Calculated properties

FeHgF₆ (P1̄, No. 2) was studied in r2SCAN, where its formation energy from the elements equals -2.00 eV/atom. Within r2SCAN, ZnBa₂H₆ (C2, No. 5) is found to have a V/N of 17.2 Å³/atom. Co₄FeZr (F4̄3m, No. 216) was studied in r2SCAN, where its magnetic moment per atom equals 1.44 μ_B/atom. Within r²SCAN+rVV10, MnNbO4 (I41md) is found to have a formation energy from the elements of -2.60 eV/atom.